Calculated properties

Calculations on a defect pair of a substitutional oxygen impurity at the arsenic site and a substitutional silicon impurity at the gallium site in GaAs (q = +1, S = 1/2, approximately C1 symmetry) with DD-PBE0 on HSE06 geometries (remark: this charge is never the stable one) yield a summed spin population Σρ(As) of 0.31 electrons, a summed spin population Σρ(Ga) of 0.61 electrons, a summed spin population Σρ(O) of 0.07 electrons and a summed spin population Σρ(Si) of 0.01 electrons.
With r2SCAN on HSE06 geometries, we obtain for a defect pair of a substitutional arsenic impurity at the silicon site and a substitutional vanadium impurity at the silicon site in 4H-SiC (S = 1 defect in 4H, Q = 0, occupying Si_h and Si_k, ~Cs symmetry) a summed spin population Σρ(As) of 0.02 electrons, a summed spin population Σρ(C) of 0.04 electrons, a summed spin population Σρ(Si) of 0.14 electrons and a summed spin population Σρ(V) of 1.80 electrons.